Calculated properties

## cesium cadmium mercury antimonide Cs2CdHgSb2 in P-6m2
mBEEF results
heat of formation: -0.5 eV/atom

## strontium silver zinc silicide SrAgZnSi2 in I-4m2
HSE results
remark: without LO-TO splitting
highest optical phonon frequency at Γ: 414 cm^-1

## intermetallic Li5Pd in P-62m
optB88-vdW results
bulk modulus B: 30 GPa

## tungsten vanadium nitride W3VN4 in P3m1
MGGAC results
mean density of states in a window of roughly ±0.2 eV centred on E_F: 0.595 states/eV per atom
spin polarisation of the electronic states near the Fermi level: 25.65 %
maximum site-projected spin moment: 0.877 μB

## aluminum cobalt phosphide AlCo6P4 in P-6m2
r²SCAN results
mean density of states in a window of roughly ±0.4 eV centred on E_F: 0.575 states/eV per atom

## BaMg2SeS2 in Immm, -3% uniaxial strain along [001]
GGA-PBEsol results
total (electronic + ionic) dielectric constant: 16

## intermetallic BaLa2Pt in R3m
HSE results
volume: 42 A^3/atom

## As2Te2Se in Immm
TASK results
mean density of states in a window of roughly ±0.2 eV centred on E_F: 0.408 states/eV per atom

## calcium copper phosphide CaCuP in P63/mmc
GGA-PBEsol results
remark: without LO-TO splitting
highest optical phonon frequency at Γ: 309 cm^-1

## LaPd4Al3 in R-3m
PET-OMat-S (machine-learned potential) results
volume: 18 A^3/atom

## SrCuNiZn2 in Cmcm
HSE results
mean density of states in a window of roughly ±0.2 eV centred on E_F: 0.397 states/eV per atom

## GaAlB2N4 in R3m
GGA-PBEsol results
heat of formation: -0.8 eV/atom

## TaPSe in Immm
SevenNet-0 (machine-learned potential) results
volume: 18 A^3/atom

## intermetallic SrZn3Al in I4mm
GGA-PBEsol results
remark: without LO-TO splitting
highest optical phonon frequency at Γ: 270 cm^-1

## magnesium cobalt antimonide MgCoSb in F-43m
HISS results
mean density of states in a window of roughly ±0.4 eV centred on E_F: 0.533 states/eV per atom

## intermetallic Mo2WAl in Fm-3m
PET-OMAD-S (machine-learned potential) results
remark: without LO-TO splitting
highest optical phonon frequency at Γ: 330 cm^-1

## niobium boride Nb3B2 in P4/mbm
SOGGA results
mean density of states in a window of roughly ±0.2 eV centred on E_F: 0.280 states/eV per atom

## intermetallic Ru2CoNi2 in C2/m
LDA (VWN) results
magnetic moment per atom: 0.5 μB per atom

## intermetallic CaAu2AgZn2 in P-3m1, -2% biaxial strain in the (0001) plane
MACE-MPA-0 (machine-learned potential) results
volume: 20 A^3/atom

## Mo4GeSn3 in P-43m
TM results
mean density of states in a window of roughly ±0.2 eV centred on E_F: 0.641 states/eV per atom
spin polarisation of the electronic states near the Fermi level: 23.77 %
maximum site-projected spin moment: 1.866 μB

## LiAlSi2O6 in C222
sX-LDA results
computed band gap E_g: 6.5 eV

## BaSe2S in P-421m, -3% uniaxial strain along [100], other dimensions held
PET-OMat-S (machine-learned potential) results
remark: without LO-TO splitting
highest optical phonon frequency at Γ: 353 cm^-1

## BaGeS2 in Pm
GGA-PBEsol results
effective mass of electrons: 0.72 m_e

## BaCN2 in R-3m
r²SCAN results
volume: 20 A^3/atom